First-principles data

Within PBEsol+D3(BJ), BaSrNCl (R3m) is found to have a calculated band gap of 1.38 eV.
NbNiSi (I4/mmm) (on the lattice of ZrNiSi) was studied in TM, where its density of states within about 0.2 eV of the Fermi level equals 0.784 states/eV per atom.